DFT results

## AlCoIrHf in F-43m
DFT-PBEsol results
bulk modulus: 206 GPa

## magnesium germanium nitride in I-42d
DFT-r2SCAN results
bulk modulus: 164 GPa